CdCo$_3$O$_4$ (cadmium cobalt oxide) (Pm$\bar{3}$m) / PET-OMat-S (machine-learned potential) (remark: not the ground state) / bulk modulus B: 151 GPa
Ti5Zn2Al (I4/mmm) / PET-MAD-S 1.6 (machine-learned potential) / bulk modulus B: 107 GPa